## Mg2SiO4 in Cmc21, Co substituting for Mg (6-fold site), 12.5% Co
rSCAN results
total magnetization of the cell: 3 μB
highest spin moment of any atom: 2.639 μB

## ordered AlP$_{0.125}$As$_{0.625}$Sb$_{0.25}$ in #8, neutral $\mathrm{V_{Sb}}$ center (site 1 of 2), supercell of 48 atoms
DFT-LDA results
remark: doubtful
total magnetization of the cell: 0.111 μB
highest spin moment of any atom: 0.077 μB

## Cs$_2$Tl$_3$Br$_5$ in #12, $\mathrm{S_{Br}}$ center (next to 2 Tl), 1 of 15 replaced
MS1 results
total magnetization of the cell: 0.999 μB
highest spin moment of any atom: 0.321 μB

## LaTaO$_4$ in #36, $\mathrm{Rh_{Ta}}$ center, x_Rh = 25%
r²SCAN+rVV10 results
total magnetization of the cell: 2 μB
highest spin moment of any atom: 0.948 μB

## Li2TlMnBr6 in P-1, neutral Br vacancy (site 3 of 3), 30-atom cell
DFT (PBEsol) results
total magnetization of the cell: 13 μB
highest spin moment of any atom: 4.151 μB

## orthorhombic SiSe2 in Ibam, Cu substituting for Si, 1 in 12
vdW-DF2 results
total magnetization of the cell: 0.998 μB
highest spin moment of any atom: 0.160 μB

## β-Y$_2$Si$_2$O$_7$, $\mathrm{Cu_{Si}}$ center, 1 of 6 replaced
DFT (PBEsol) results
total magnetization of the cell: 3 μB
highest spin moment of any atom: 1.043 μB

## ordered ZnS$_{0.25}$Se$_{0.5}$Te$_{0.25}$ in #38, neutral $\mathrm{Te_{Zn}}$ center (next to 2 S and 2 Se), supercell of 32 atoms
DFT-LDA results
remark: doubtful: the moment doesn't fit the electron count, so bands are partly filled on this k-mesh
total magnetization of the cell: 0.656 μB
highest spin moment of any atom: 0.188 μB

## Hf2ZrS3Se3 in R3, V substituting for Zr, 1 in 4
r²SCAN+rVV10 results
total magnetization of the cell: 1 μB
highest spin moment of any atom: 1.161 μB

## Mg2VRh5B2 in P4/mbm, Ti substituting for V, 1 in 4
HSE06 hybrid DFT results
remark: doubtful
total magnetization of the cell: 2.308 μB

## Sc5Ir4Ga in P4/mmm, neutral Sc-on-Ir antisite (site 1 of 2), 40-atom cell
DFT (PBEsol) results
remark: doubtful
total magnetization of the cell: 0.096 μB

## HNiOCl in #8, $\mathrm{Au_{Ni}}$ center, 1 of 9 replaced
BEEF-vdW results
remark: doubtful: the moment doesn't fit the electron count, so bands are partly filled on this k-mesh
total magnetization of the cell: 15.97 μB
highest spin moment of any atom: 1.530 μB

## cubic Fr2NaAlCl6 in Fm-3m, #225, lead atom occupying a sodium lattice site (PbNa), 1-in-4 replacement
r²SCAN+rVV10 results
total magnetization of the cell: 1 μB
highest spin moment of any atom: 0.286 μB

## La4Ti3O12 in R-3, In substituting for Ti (site 2 of 2), 1 in 6
r2SCAN meta-GGA results
total magnetization of the cell: 1 μB
highest spin moment of any atom: 0.286 μB

## ilmenite-type ZnSnO$_3$, $\mathrm{Cu_{Sn}}$ center, 1 of 8 replaced
BEEF-vdW results
total magnetization of the cell: 0.999 μB
highest spin moment of any atom: 0.432 μB

## Ba$_3$NiO$_4$ in #167, $\mathrm{Cu_{Ni}}$ center, 1 of 4 replaced
r²SCAN+rVV10 results
total magnetization of the cell: 7 μB
highest spin moment of any atom: 1.397 μB